First-principles data

amorphous SiO$_2$ with 4.1 OH/nm², reaction O-H* + Ru(cymene)(chd) → O-Ru(chd)(cymene·H)* (Ru(cymene)(chd) = (1,3-cyclohexadiene)(p-cymene)ruthenium) at a full inhibitor layer of bis(dimethylamino)dimethylsilane (bound by SiMe2(NMe2)2 + H* → SiC4H12N* + C2H7N; 2.1 per nm²), 1.45 nm² supercell, gas pressure 10 Pa by transition-state theory on HSE06-D3(BJ)//r2SCAN+rVV10 (remark: not checked against measurements; from a constrained structure, not a true saddle; one patch of a glass that a learned potential made; the product can fall back, so it assumes a further step that takes 1 s; the slab has a lower form; with estimated vibrations) -> common logarithm of the net per-site reaction rate in s⁻¹ at 150 °C, competition from other reactions ignored -32.0, common logarithm of the net per-site reaction rate in s⁻¹ at 250 °C, competition from other reactions ignored -29.0, common logarithm of the net per-site reaction rate in s⁻¹ at 350 °C, competition from other reactions ignored -27.0
bare Ru(0001) surface, reaction SiMe2Cl2 → SiC2H6* + Cl* + Cl* (SiMe2Cl2 = dichlorodimethylsilane), 1.01 nm² supercell, gas pressure 10 Pa by transition-state theory on r2SCAN+rVV10 (remark: this method missed its lab check on sticking probabilities; with estimated vibrations) -> common logarithm of the net per-site reaction rate in s⁻¹ at 150 °C, competition from other reactions ignored 4.0, common logarithm of the net per-site reaction rate in s⁻¹ at 250 °C, competition from other reactions ignored 3.4, common logarithm of the net per-site reaction rate in s⁻¹ at 350 °C, competition from other reactions ignored 2.9, common logarithm of the net per-site reaction rate in s⁻¹ at 450 °C, competition from other reactions ignored 2.5
amorphous Al$_2$O$_3$ with 7.2 OH/nm², reaction Mo(MeCp)(CO)2(NO) → Mo(MeCp)(CO)(NO)* + CO (Mo(MeCp)(CO)2(NO) = dicarbonyl(methylcyclopentadienyl)(nitrosyl)molybdenum) at a full inhibitor layer of acetylacetone (enol) (bound by Hacac + OH* → C5H7O2* + H2O; 3.6 per nm²), 1.11 nm² supercell, gas pressure 10 Pa by transition-state theory on HSE06-D3(BJ)//r2SCAN+rVV10 (remark: not checked against measurements; a surface atom is drawn up, over an unknown barrier; an unconfirmed saddle; one patch of a glass that a learned potential made; the slab has a lower form; with estimated vibrations) -> common logarithm of the net per-site reaction rate in s⁻¹ at 150 °C, competition from other reactions ignored -27.4, common logarithm of the net per-site reaction rate in s⁻¹ at 250 °C, competition from other reactions ignored -22.7, common logarithm of the net per-site reaction rate in s⁻¹ at 350 °C, competition from other reactions ignored -19.5
amorphous Si3N4 with 4.3 NH2 and 4.3 NH per nm², carrying the product of N-H* + Ru(EtCp)2 → N-Ru(EtCp)* + EtCpH, reaction Ru(EtCp)* + H2 → RuH* + EtCpH, 1.16 nm² supercell, gas pressure 10 Pa by transition-state theory on r2SCAN+rVV10 (remark: not checked against measurements; a structure isn't fully relaxed; its edge-sharing tetrahedra may be unusually reactive; one patch of a glass that a learned potential made; the precursor's own reaction is doubtful; the product can fall back, so it assumes a further step that takes 1 s; the slab has a lower form; with estimated vibrations) -> common logarithm of the net per-site reaction rate in s⁻¹ at 150 °C, competition from other reactions ignored -19.2, common logarithm of the net per-site reaction rate in s⁻¹ at 250 °C, competition from other reactions ignored -17.7, common logarithm of the net per-site reaction rate in s⁻¹ at 350 °C, competition from other reactions ignored -16.7, common logarithm of the net per-site reaction rate in s⁻¹ at 450 °C, competition from other reactions ignored -14.6
bare W(110) surface, reaction Hf(NMe2)4 → Hf(NMe2)3* + NMe2* (Hf(NMe2)4 = tetrakis(dimethylamido)hafnium) at a full inhibitor layer of pyridine (bound by pyridine → C5H4N* + ½ H2; 4.7 per nm²), 1.48 nm² supercell, gas pressure 10 Pa by transition-state theory on r2SCAN+rVV10 (remark: not checked against measurements; a higher saddle may lie on the way; an unconfirmed saddle; the inhibitors move aside, over an unknown barrier; the product can fall back, so it assumes a further step that takes 1 s; with estimated vibrations) -> common logarithm of the net per-site reaction rate in s⁻¹ at 150 °C, competition from other reactions ignored -35.8, common logarithm of the net per-site reaction rate in s⁻¹ at 250 °C, competition from other reactions ignored -31.2, common logarithm of the net per-site reaction rate in s⁻¹ at 350 °C, competition from other reactions ignored -29.3
amorphous HfO$_2$ with 6.7 OH/nm², reaction [C6H6N]* + Hf(MeCp)2Me(OMe) → Me* + [C6H6N]Hf(MeCp)2(OMe) (Hf(MeCp)2Me(OMe) = methoxo(methyl)bis(methylcyclopentadienyl)hafnium) at a full inhibitor layer of aniline (bound by aniline + OH* → C6H6N* + H2O; 4.2 per nm²), less one molecule per cell,, 1.19 nm² supercell, gas pressure 10 Pa by transition-state theory on r2SCAN+rVV10 (remark: not checked against measurements; one patch of a glass that a learned potential made; with estimated vibrations) -> common logarithm of the net per-site reaction rate in s⁻¹ at 150 °C, competition from other reactions ignored -22.3, common logarithm of the net per-site reaction rate in s⁻¹ at 250 °C, competition from other reactions ignored -18.8, common logarithm of the net per-site reaction rate in s⁻¹ at 350 °C, competition from other reactions ignored -16.5